First-principles data

B20 MnSi, (001) slab, thickness t = 8.9 Å
functional: DFT (PBEsol)
vacuum work function: 4.36 eV

WGeSi (Cmcm), (001) slab, thickness t = 6.9 Å
functional: PW91
vacuum work function: 4.49 eV

CoNi2Cu2 (I4/mmm), (110) slab, thickness t = 3.5 Å
functional: DFT (PBEsol)
vacuum work function: 4.93 eV

HfZrN2 (P-6m2), (11-20) surface, 9.4 Å film
functional: DFT (PBE)
vacuum work function: 3.75 eV

hexagonal FeGe (P6/mmm), (10-10) surface, 15.6 Å film
functional: DFT (PBEsol)
vacuum work function: 4.59 eV

NbSiC2 (R3m), (11-20) slab, thickness t = 8.0 Å
functional: DFT (r2SCAN)
vacuum work function: 4.00 eV

ZrPtSi (Pnma), (010) slab, thickness t = 5.9 Å
functional: hybrid DFT (HSE06)
remark: doubtful: the k-mesh, or the interpolation on it, may be too coarse
vacuum work function: 4.39 eV

MnNi2 (I4/mmm), (110) slab, thickness t = 3.7 Å
functional: DFT (PBE)
vacuum work function: 4.55 eV

NiCuAl (Cm), (010) slab, thickness t = 6.8 Å
functional: DFT (r2SCAN)
vacuum work function: 4.41 eV

VSi2, (0001) surface slab, approx. thickness 8 Å, Nb instead of the outermost V
functional: DFT (PBEsol)
vacuum work function: 3.73 eV

ordered HfSe0.25S0.75Te, two-dimensional crystal
functional: AM05
vacuum work function: 4.68 eV

MoReS2Se2 (Cm), sheet, 2 layers
functional: PBE+D3(BJ)
remark: doubtful
vacuum work function: 4.02 eV

WCTe (Cmc2_1), two-dimensional crystal, layer count 2
functional: DFT (LDA)
vacuum work function: 4.50 eV

LiBC5 (Amm2), (010) slab, thickness t = 15.3 Å
functional: DFT (PBE)
vacuum work function: 5.19 eV

IrPtSi2 (P2_1/m), (010) slab, thickness t = 3.6 Å
functional: DFT (PBE)
vacuum work function: 4.75 eV

MnBi (P6_3/mmc), (11-20) slab, thickness t = 8.3 Å
functional: DFT (LDA)
vacuum work function: 4.38 eV

TiPdSi2 (P2_1/m), (010) slab, thickness t = 5.3 Å
functional: DFT (PBE)
vacuum work function: 4.35 eV

omega-phase Zr, (0001) slab, thickness t = 11.4 Å
functional: DFT (PBEsol)
vacuum work function: 3.43 eV
experiment: Zr (P63/mmc): work function = 4 eV (approximate mid-value of reported values)

NbCo3 (P6_3/mmc), (0001) slab, thickness t = 8.3 Å
functional: DFT (PBEsol)
vacuum work function: 5.05 eV

LuNi2B2C (I4/mmm), (100) slab, thickness t = 5.2 Å
functional: DFT (PBE)
vacuum work function: 4.22 eV

TaP (P-6m2), (11-20) slab, thickness t = 11.5 Å
functional: DFT (r2SCAN)
vacuum work function: 4.08 eV

ZnIn2S4, substitutional Cl impurity at the S site (next to 3 Zn) in a sheet, sublattice concentration 1/16
functional: DFT (PBE)
remark: doubtful
vacuum work function: 5.45 eV

InSb, (110) surface slab, approx. thickness 9 Å, N instead of the outermost Sb
functional: PBE+D3
vacuum work function: 4.53 eV

Nb5V2 (C2/m), (100) surface, 4.6 Å film
functional: DFT (r2SCAN)
vacuum work function: 3.72 eV